DFT results

crystal, case, functional, remark, result
bare monoclinic-phase HfO2 (-111) substrate, "surface O atom (bonded to 2 Hf, and to Hf of the adsorbate; 0.1 Å above the adsorbate-free surface's top heavy atom) beside intact adsorbed HfCp(NMe2)3, coverage 0.76 per nm²", HSE06 ΔSCF on r2SCAN+rVV10 geometries, "its lab check passed, but had no case like this", O 1s XPS binding energy referred to the vacuum level of the surface before adsorption and calibrated to a single measured peak 534.79 eV; oxygen 1s core-electron binding energy shift (ΔCEBE) from the same level in the substrate -0.69 eV
low-cristobalite SiO2 (101) facet terminated by single silanols at 4.9/nm², "surface O atom (bonded to H and Si, and to Hf of the adsorbate; level with the adsorbate-free surface's top heavy atom) beside the adsorbed product of the step O-Hf(NEt2)3* + H2O → O-Hf(NEt2)2(OH)* + HNEt2 (earlier: Hf(NEt2)4 binds at O-H and loses NEt2 as HNEt2), coverage 0.61 per nm²", PBEsol ΔSCF on r2SCAN+rVV10 geometries, "its lab check passed, but had no case like this; the product may have lower forms", O 1s XPS binding energy referred to the vacuum level of the surface before adsorption and calibrated to a single measured peak 538.71 eV; oxygen 1s core-electron binding energy shift (ΔCEBE) from the same level in the substrate 0.77 eV
Mo(110) (clean surface), "O atom (in O2Ru; bonded to Ru, and to 3 Mo of the surface; one of 2 alike) of reacted RuO4 (split into ORu (on Mo) and 3 × O (on Mo)), coverage 0.89 per nm²", RPBE ΔSCF on r2SCAN+rVV10 geometries, "its lab check passed, but had no case like this; other products may be lower", "binding energy of the O 1s photoemission line (zero at the Fermi level, calibrated using one measured line) 530.63 eV"
hydroxylated (001) face of anatase-phase TiO2 bearing 4.7 terminal OH groups per square nanometer, "surface O atom (bonded to 2 Ti, and to Ti of the adsorbate; 1.0 Å below the adsorbate-free surface's top heavy atom) beside the adsorbed product of the step O-TiCl3* + H2O → O-TiCl2(OH)* + HCl (earlier: TiCl4 binds at O-H and loses Cl as HCl), coverage 0.78 per nm²", r2SCAN ΔSCF on r2SCAN+rVV10 geometries, "its lab check passed, but had no case like this; the real surface's full reconstruction is left out; the product may have lower forms", "O 1s XPS binding energy referred to the vacuum level of the surface before adsorption and calibrated to a single measured peak 535.68 eV; oxygen 1s core-electron binding energy shift (ΔCEBE) from the same level in the substrate 0.03 eV; ΔBE_initial(O 1s) vs. substrate peak -0.18 eV; O 1s XPS shift due to final-state effects, measured from the substrate's own peak 0.21 eV"
hydroxylated α-Al2O3(0001) surface with 15.3 bridging OH groups per nm², "surface O atom (bonded to H and 2 Al, and to Ga of the adsorbate; donating 2 H bonds to O; 0.2 Å above the adsorbate-free surface's top heavy atom) beside intact adsorbed GaCl3, coverage 0.73 per nm²", HSE06 ΔSCF on r2SCAN+rVV10 geometries, "its lab check passed, but had no case like this", O 1s XPS binding energy referred to the vacuum level of the surface before adsorption and calibrated to a single measured peak 536.64 eV; oxygen 1s core-electron binding energy shift (ΔCEBE) from the same level in the substrate 2.48 eV
clean β-Si3N4(0001) surface, "O atom (bonded to 2 Si of the surface) of reacted O3 (split into O (on Si) and O2 (on N and Si)), coverage 0.67 per nm²", r2SCAN ΔSCF on r2SCAN+rVV10 geometries, "its lab check passed, but had no case like this; the surface is metastable, as it has a lower form; other products may be lower", O 1s XPS binding energy referred to the vacuum level of the surface before adsorption and calibrated to a single measured peak 537.27 eV
(2×2)-O_hcp/Ru(0001) at θ_O = 0.25, "O atom (bonded to Ru, and to 3 Ru of the surface; one of 2 alike) of intact adsorbed RuO4, coverage 0.99 per nm²", RPBE ΔSCF on r2SCAN+rVV10 geometries, "its lab check passed, but had no case like this; partly dissociated, with a bond stretched by over 18%; at best metastable, as a reacted form is lower", "binding energy of the O 1s photoemission line (zero at the Fermi level, calibrated using one measured line) 530.41 eV"
bare amorphous InGaZnO4, "surface O atom (bonded to Ga, and to C of the adsorbate; 0.2 Å below the adsorbate-free surface's top heavy atom) beside intact adsorbed CF2, coverage 0.86 per nm²", HSE06 ΔSCF on r2SCAN+rVV10 geometries, "its lab check passed, but had no case like this; one small patch, and a learned potential made the glass; at best metastable, as a reacted form is lower; a bond of the surface opens", O 1s XPS binding energy referred to the vacuum level of the surface before adsorption and calibrated to a single measured peak 537.37 eV; oxygen 1s core-electron binding energy shift (ΔCEBE) from the same level in the substrate 1.32 eV